DFT results

| crystal | space group | system | method | remark | isotropic ⁹¹Zr hyperfine coupling a [MHz] |
|---|---|---|---|---|---|
| monoclinic ZrO₂ | No. 14 | complex formed by Ga at the Zr position and Cl at the O position (GaZr–ClO), charge -1, spin 1/2, on the O site with 3 Zr at a mean 2.09 Å, about C1 symmetry, nucleus: Zr with 7 O at 2.05 to 2.30 Å, 3.29 Å from the atom with the most spin | HSE | hardly checked against measurements for such a metal; this charge is never the stable one; much of the isotropic part may be the PAW potential's error; the isotropic part is numerically unsure by about 3 MHz; the orbital term is left out, and may be large; the isotropic part lacks core polarization | 8.49 |
| hafnium zirconium oxide (HfZrO₄) | No. 7 | complex formed by Si at the Hf position and Ga at the Hf position (SiHf–GaHf), polar orthorhombic phase, Hf and Zr in alternate (001) planes, charge 0, spin 1/2, about C1 symmetry, nucleus: Zr with 7 O at 2.01 to 2.39 Å, 2.39 Å from the atom with the most spin | r²SCAN on HSE06 geometries | a lower, rearranged state exists; the isotropic part is numerically unsure by about 3 MHz; the isotropic part lacks core polarization; in a test radical the isotropic part was over 25% off the all-electron value | 3.23 |